TaHfWMo [P4mm] by r2SCAN meta-GGA → volume per atom 17.5 A^3/atom